{"formula": "Ba8Be24O31", "sg": "P-6", "case": "element: O", "xc": "HSE06, with a core hole and no reference", "mean O 1s binding energy with a core hole in HSE06 [eV]": 530.84}
{"formula": "La3Y9Sc7Ga12SbO48", "sg": "R3", "case": "element: O", "xc": "HSE06, with a core hole and no reference", "mean O 1s binding energy with a core hole in HSE06 [eV]": 528.86}
{"formula": "InWO4", "sg": "Pnma", "case": "element: O", "xc": "HSE06, with a core hole and no reference", "mean O 1s binding energy with a core hole in HSE06 [eV]": 528.26}